1. Rb2KNbO4 [I-42m]: r²SCAN c33 51.98 GPa, c44 7.12 GPa, Voigt-Reuss-Hill Poisson ratio ν_VRH 0.388, speed of sound (longitudinal, polycrystalline) 3.648 km s⁻¹, polycrystalline transverse sound velocity 1.560 km s⁻¹, elastic Debye temperature θD 183.3 K
2. AgAlSe2 [P42/m]: r²SCAN c33 48.27 GPa, c44 2.58 GPa, Voigt-Reuss-Hill Poisson ratio ν_VRH 0.282, speed of sound (longitudinal, polycrystalline) 2.100 km s⁻¹, polycrystalline transverse sound velocity 1.157 km s⁻¹, elastic Debye temperature θD 123.7 K
3. Co1 La1 Ru1 Si2 [I-4m2, No. 119]: r²SCAN c33 139.8 GPa, c44 93.91 GPa, Voigt-Reuss-Hill Poisson ratio ν_VRH 0.224, speed of sound (longitudinal, polycrystalline) 5.823 km s⁻¹, polycrystalline transverse sound velocity 3.472 km s⁻¹, elastic Debye temperature θD 445.2 K
4. ytterbium tantalate (YbTaO4) [I41/amd, No. 141]: HSE06 c33 266.0 GPa, c44 6.11 GPa, Voigt-Reuss-Hill Poisson ratio ν_VRH 0.413
5. Ca1 Cs1 Fe1 H6 Rb1 [P3m1, No. 156]: HSE06 c33 80.50 GPa, c44 6.49 GPa, Voigt-Reuss-Hill Poisson ratio ν_VRH 0.235, speed of sound (longitudinal, polycrystalline) 3.316 km s⁻¹, polycrystalline transverse sound velocity 1.952 km s⁻¹, elastic Debye temperature θD 242.7 K
6. silver hydrogen fluoride (AgHF2) [P63/mmc, No. 194]: r²SCAN c33 70.55 GPa, c44 2.25 GPa, Voigt-Reuss-Hill Poisson ratio ν_VRH 0.479, speed of sound (longitudinal, polycrystalline) 3.319 km s⁻¹
7. NaLiV2S4 [P-3m1], on the lattice of NaLiTa2S4: r²SCAN c33 117.9 GPa, c44 34.92 GPa, Voigt-Reuss-Hill Poisson ratio ν_VRH 0.184, speed of sound (longitudinal, polycrystalline) 6.086 km s⁻¹, polycrystalline transverse sound velocity 3.787 km s⁻¹, elastic Debye temperature θD 486.6 K
8. Zr4AuIn3 [P4/mmm]: r²SCAN c33 153.5 GPa, c44 81.46 GPa, Voigt-Reuss-Hill Poisson ratio ν_VRH 0.295, speed of sound (longitudinal, polycrystalline) 4.458 km s⁻¹, polycrystalline transverse sound velocity 2.406 km s⁻¹, elastic Debye temperature θD 288.4 K